When a surface O atom (bonded to Si, and to Si of the adsorbate; 0.4 Å below the adsorbate-free surface's top heavy atom) beside the adsorbed product of the step O-Si(OEt)3* + H2O → O-Si(OH)(OEt)2* + EtOH (earlier: Si(OEt)4 binds at O-H and loses OEt as EtOH) on hydroxylated α-cristobalite SiO$_{2}$(101) (single silanols, 4.9 OH/nm²) (adsorbate coverage of 0.61 per nm²) is calculated with PBEsol ΔSCF on r2SCAN+rVV10 geometries (remark: its lab check passed, but had no case like this; the product may have lower forms), the O 1s XPS binding energy referred to the vacuum level of the surface before adsorption and calibrated to a single measured peak is 538.07 eV and the XPS chemical shift of O 1s from the substrate component is 0.12 eV.